Q: What does PET-MAD-S 1.6 (machine-learned potential) give for the Mg-Cu-Zn compound Mg$_6$CuZn (I4/mmm)?
A: The G$_H$ is 22.50 GPa, the E$_{Hill}$ is 57.72 GPa, the C$_{11}$ is 83.98 GPa, the C$_{12}$ is 15.76 GPa, the C$_{13}$ is 39.70 GPa and the C$_{33}$ is 46.07 GPa.

Q: What does r2SCANh give for a Ge-for-Sn substitution (GeSn) in kesterite SnZnCuAgSe$_4$ (sublattice concentration 1/4)?
A: The calculated ε(lowest unoccupied) − ε(highest occupied) is 0.824 eV.

Q: What does DFT-PBEsol give for magnesium molybdenum fluoride (MgMoF$_6$) (R-3)?
A: The lattice constant a is 5.552 Å and the lattice constant c is 13.62 Å.

Task: estimate the SevenNet-0 (machine-learned potential) result for ZrWCoSi2 (I-4m2).
Answer: C$_{44}$ 58.23 GPa, isotropic Poisson ratio (VRH) 0.428, longitudinal acoustic velocity (polycrystalline average) 5.217 km s⁻¹, transverse elastic wave velocity in the polycrystal 1.846 km s⁻¹ and θ$_D$ from elastic constants 252.5 K

Q: What does DFT (LDA) give for silver mercury aluminum telluride (AgHg$_2$AlTe$_4$) (I-42m)?
A: The bulk modulus K is 54 GPa.

Q: What does DFT-PBEsol give for the (100) surface of AgZn2BO4 (I-42m) (11.8 Å film)?
A: The calculated E$_g$ is 0.65 eV.

Q: What does DFT-r2SCAN give for a Sc-for-Ca substitution (ScCa) in calcium uranium oxide (Ca$_3$UO$_6$) (R-3) (sublattice concentration 1/12)?
A: The total spin magnetic moment of the cell is 1 μB and the highest spin magnetic moment among all atomic sites is 0.384 μB.

Q: What does r2SCAN+rVV10+SOC give for Sb substituting for Si in FeSi2 (P4/mmm) (1 in 36)?
A: The substitutional energy is 2.45 eV.

Q: What does r2SCAN+rVV10 give for a (010)-oriented surface of Co-Ni compound CoNi$_5$ (Cmmm) (d$_{slab}$ = 10.4 Å)?
A: The electron work function is 4.87 eV.

Q: What does PET-OMat-S (machine-learned potential) give for the Ti-Pd-Ga-Bi compound Ti$_2$Pd$_2$GaBi (I-42d)?
A: The cell volume per atom is 19.6 Å³/atom.

Task: estimate the PET-OMat-S+D3(BJ) (machine-learned potential) result for the Ba-Sr-Hg-Bi compound BaSrHgBi$_2$ (Cmc2$_1$).
Answer: G$_H$ 15.35 GPa, E$_{Hill}$ 39.11 GPa, maximum phonon frequency at Γ (simulation cell) 141.4 cm⁻¹, isotropic Poisson ratio (VRH) 0.274, longitudinal acoustic velocity (polycrystalline average) 2.516 km s⁻¹ and transverse elastic wave velocity in the polycrystal 1.404 km s⁻¹

Task: estimate the r2SCAN+rVV10 result for Si substituting for Al (site 2 of 5) in Ga3Al5P5Sb3 (Pmm2) (1 in 10) (remark: doubtful).
Answer: substitutional energy 1.66 eV